Calculated properties

Compound	Symmetry	Theory	Result
La3Ce2ThP6	C2/m, monoclinic	r²SCAN+rVV10	states at Fermi level with spin-orbit coupling 0.48 per eV per atom
Cr2Co3Ir3	Pm, monoclinic	r2SCAN meta-GGA	states at Fermi level with spin-orbit coupling 0.61 per eV per atom; cohesive energy with spin-orbit coupling 5.10 eV/atom
ScZr2Au	P4mm, tetragonal	r2SCAN meta-GGA	states at Fermi level with spin-orbit coupling 0.74 per eV per atom
ScHf2Co4Ge4	Immm, orthorhombic	r2SCAN meta-GGA	states at Fermi level with spin-orbit coupling 0.58 per eV per atom
InTa4S8	P63/mmc, hexagonal	r2SCAN meta-GGA	states at Fermi level with spin-orbit coupling 0.39 per eV per atom
Pd2Pt4Cu	C2/m, monoclinic	r2SCAN meta-GGA	states at Fermi level with spin-orbit coupling 1.20 per eV per atom
YZrTe4	P2/m	r²SCAN+rVV10	states at Fermi level with spin-orbit coupling 0.39 per eV per atom
LaY4Sb5	Immm, orthorhombic	r²SCAN+rVV10	states at Fermi level with spin-orbit coupling 0.11 per eV per atom
BaAuZn2Sn	I4mm, tetragonal	r2SCAN meta-GGA	states at Fermi level with spin-orbit coupling 0.37 per eV per atom
Mg3NiPt2In3	P-62m, hexagonal	r2SCAN meta-GGA	states at Fermi level with spin-orbit coupling 0.31 per eV per atom
UMn2Al10	Cmcm, orthorhombic	r2SCAN meta-GGA	states at Fermi level with spin-orbit coupling 0.50 per eV per atom
BaIrZn3	Imma, orthorhombic	r2SCAN meta-GGA	states at Fermi level with spin-orbit coupling 0.37 per eV per atom
Hf2CrPt9	P4/mmm, tetragonal	r2SCAN meta-GGA	states at Fermi level with spin-orbit coupling 0.67 per eV per atom; cohesive energy with spin-orbit coupling 6.00 eV/atom
Sr5Ag2Au	I4/mcm, tetragonal	r2SCAN meta-GGA	states at Fermi level with spin-orbit coupling 0.58 per eV per atom
HfTi6In5	Immm	r2SCAN meta-GGA	states at Fermi level with spin-orbit coupling 0.66 per eV per atom
Co3PtAl4	P4/mmm, tetragonal	r2SCAN meta-GGA	states at Fermi level with spin-orbit coupling 0.24 per eV per atom; cohesive energy with spin-orbit coupling 4.82 eV/atom
TeSeF	P-1, triclinic	r²SCAN+rVV10	states at Fermi level with spin-orbit coupling 0.04 per eV per atom
Y2Ta4Co3C3	C2/c, monoclinic	r2SCAN meta-GGA	states at Fermi level with spin-orbit coupling 0.42 per eV per atom; cohesive energy with spin-orbit coupling 6.68 eV/atom
PtBi5	Cm, monoclinic	r²SCAN+rVV10	states at Fermi level with spin-orbit coupling 0.35 per eV per atom
Pu2ClF4	R-3m, rhombohedral	r2SCAN meta-GGA	states at Fermi level with spin-orbit coupling 1.26 per eV per atom
NbWMo2	F-43m, cubic	r2SCAN meta-GGA	states at Fermi level with spin-orbit coupling 0.47 per eV per atom
CaPt3In2	P6/mmm, hexagonal	r2SCAN meta-GGA	states at Fermi level with spin-orbit coupling 0.31 per eV per atom
Ba5Au3	I4/mcm, tetragonal	r2SCAN meta-GGA	states at Fermi level with spin-orbit coupling 0.71 per eV per atom
NiSn4	Ccce, orthorhombic	r2SCAN meta-GGA	states at Fermi level with spin-orbit coupling 0.44 per eV per atom